Formula	Space group	Case	Method	Result
Cd₆S₂SeTe₃	Cm	+1% biaxial strain parallel to (001)	Stillinger-Weber (force field)	elastic strain energy 1.543 meV/atom; average in-plane stress (tensile positive) 0.832 GPa
C₁₆H₁₀ZnN₄S₄	C2	-	r2SCAN+D3(BJ)	reciprocal of the direction-averaged inverse hole effective mass 4.083 m₀
CaCu2Al	R-3m	-	DFT-LDA	theoretical energy gap 0.0 eV
WIr₂Co	Ama2	-	DFT (PBEsol)	minimum optical phonon frequency ω_min at the Γ point (imaginary modes negative) 99.75 cm-1
NbMoB₂	Amm2	-	SCAN	theoretical energy gap 0.0 eV
Ta₂V₄FeIr	Pm	ε_[010] = -0.5%, uniaxial	optPBE-vdW	theoretical energy gap 0.0 eV
NaGaO₂	R-3m	lattice parameters set to AgGaO₂ values	MS2	effective mass of electrons 0.27 m₀
Ga₆Al₂P₅Sb₃	R3m	-1.6% biaxial strain parallel to (11-20)	r2SCAN meta-GGA	volume per atom 23 A^3/atom
Pb7Se3Te4	R-3m	R-3m order with 14% unlike pairs	DFT (PBEsol)	formation energy -0.4 eV/atom
Cu₃AuZn	C2/c	-	HSE06 hybrid DFT	formation energy -0.1 eV/atom
Cs2NaSbClF5	I4mm	on the lattice of Cs2NaFeClF5	TASK	theoretical energy gap 5.2 eV
HfTiSi	P4/nmm	-	HSE06 hybrid DFT	electronic density of states near the Fermi level (within about 0.2 eV) 0.549 states/eV per atom
CoRu5Sn6	C2/m	+2.4% biaxial strain in the (001) plane	HSE06 hybrid DFT	theoretical energy gap 0.0 eV
In2Al3N5	C2/m	+2% biaxial strain in the (001) plane	DFT (PBEsol)	reciprocal of the direction-averaged inverse hole effective mass 0.587 m₀; elastic strain energy 9.357 meV/atom; average in-plane stress (tensile positive) 7.286 GPa
HfMo₆P₄	P-6m2	pressurized to 6 GPa	HSEsol	volume per atom 14 A^3/atom
La₂Cu₃AlSn₄	P-4m2	-	r2SCAN meta-GGA	volume per atom 22 A^3/atom